Computed values

formula, space group, case, functional, result, experiment
RbICl, "P1̄, triclinic", -, DFT (PBE), net magnetization 0.00 Bohr magnetons per atom, -
P₄S₁₃, "P1, triclinic", -, r2SCAN+D4, volume per atom 28.4 A^3/atom, -
NaTe, "P6₃/mmc, hexagonal", nonmagnetic calculation, HSE06 hybrid DFT, formation energy -0.76 eV/atom, NaTe (phase not stated): formation enthalpy -41.4 kcal/mol (298 K)
Li2(BF4)F, I41/amd, -, r2SCAN meta-GGA, ρ_calc 2.51 g/cm³; E_hull (compound itself excluded from the hull) 25 meV atom⁻¹; cohesive energy Ec 4.86 eV/atom, -
FeCa₂N₂, "Ibam, orthorhombic", -, r2SCAN meta-GGA, net magnetization 0.00 Bohr magnetons per atom, -
AlMnMg, "Imma, orthorhombic", -, r2SCAN meta-GGA, volume per atom 17.2 A^3/atom, -
LiNaGeF₆, "P312, trigonal", -, PBE0, net magnetization 0.00 Bohr magnetons per atom, -
FeCoO₂, "I4₁/amd, tetragonal", -, r2SCAN+U, "maximum local moment m_max 3.38 μB; magnetisation μ0M 0.29 T; lowest energy among non-FM spin configurations, referenced to FM -43 meV per magnetic atom", -
Ca4Mg12ZrAl12, I-43m, -, r2SCAN meta-GGA, volume per atom 20.6 A^3/atom, -
OsTiLaO₆, "P4₂/m, tetragonal", -, r2SCAN meta-GGA, "maximum local moment m_max 1.17 μB; magnetisation μ0M 0.00 T; lowest energy among non-FM spin configurations, referenced to FM -176.3 meV per magnetic atom", -
Na₂GeN₂, "I4̄2d, tetragonal", -, HSE06 hybrid DFT, calculated minimum direct band gap 3.10 eV; ρ_calc 3.89 g/cm³, -
WFeCl₇, "Ama2, orthorhombic", -, r2SCAN+rVV10, "maximum local moment m_max 3.53 μB; magnetisation μ0M 0.00 T; lowest energy among non-FM spin configurations, referenced to FM -51 meV per magnetic atom", -